Calculated properties

gaseous Cr(acac), name: (acetylacetonato)chromium by ωB97M-V//ωB97X-D3(BJ) -> Cr 4s AO contribution to the excess-electron MO (optimized anion) 63 %, Cr 3d AO contribution to the excess-electron MO (optimized anion) 12 %, proportion of the additional electron's orbital in the relaxed negative ion not described by the free atoms' occupied shells 20 %, r_rms of the extra electron's orbital in the relaxed anion 2.5 Å
gaseous CrCl, name: chromium monochloride by ωB97M-V//ωB97X-D3(BJ) (remark: a ground state's spin is unsure) -> Cr 4s AO contribution to the excess-electron MO (optimized anion) 50 %, Cr 3d AO contribution to the excess-electron MO (optimized anion) 20 %, Cl 3p AO contribution to the excess-electron MO (optimized anion) 9 %, proportion of the additional electron's orbital in the relaxed negative ion not described by the free atoms' occupied shells 19 %, r_rms of the extra electron's orbital in the relaxed anion 2.3 Å